Compound & System & Functional & Remark & Segregation energy relative to the middle of the film (negative = favorable) [eV per Y] \\
\hline
a free-standing (101) film of 6 cation layers cut from tetragonal (P42/nmc) Hf0.5Zr0.5O2 & indexed on a 3.6 × 3.6 × 5.2 Å cell, Hf and Zr in alternate planes, bare, doped with 2 Y for Hf and 1 O vacancy per 45 Å² cell, dopants in the second cation layer & LDA on r2SCAN+rVV10 geometries & the same calculation in r2SCAN+rVV10 missed its lab check; the doped film is only metastable with the dopants in the middle & -0.489 \\
t-HfO2 (101) slab in vacuum (P42/nmc, 6 cation layers) & indexed with a = 3.6 Å, b = 3.6 Å, c = 5.2 Å, no adsorbates, Y-doped in the second cation layer, 2 Y on Hf sites and 1 O vacancy per 45 Å² cell & PBEsol on r2SCAN+rVV10 geometries & the same calculation in r2SCAN+rVV10 missed its lab check; the doped film is only metastable; the doped film is only metastable with the dopants in the middle & -0.469 \\
a free-standing (0001) film of 7 cation layers cut from α (corundum, R-3c) Al2O3 & indexed on a 4.8 × 4.8 × 13.0 Å cell, 2×2 cell, bare, doped with 1 Y for Al per 78 Å² cell, dopants in the outermost cation layer & r2SCAN+rVV10 & this method missed its lab check & -2.098 \\
t-ZrO2 (101) slab in vacuum (P42/nmc, 6 cation layers) & indexed on a 3.6 × 3.6 × 5.2 Å cell, 1×2 cell, bare, doped with 2 Y for Zr and 1 O vacancy per 91 Å² cell, dopants in the second cation layer & r2SCAN on r2SCAN+rVV10 geometries & the same calculation in r2SCAN+rVV10 missed its lab check & -0.582 \\